Formula	Symmetry	Case	Functional	Remark	DOS within ~0.2 eV of E$_F$ [states/eV per atom]
ScPt5Sb	P4/mmm	at 3 GPa	HSE06 hybrid DFT	-	0.087
Cs2Rb2Hg2PAs	Pm	-	DFT-LDA	-	0.188
TaCo5Al4	P4/mmm	-	HSE06 hybrid DFT	-	0.176
Fe$_9$Ge	C2/m	FM state	DFT (PBEsol)	doubtful	0.906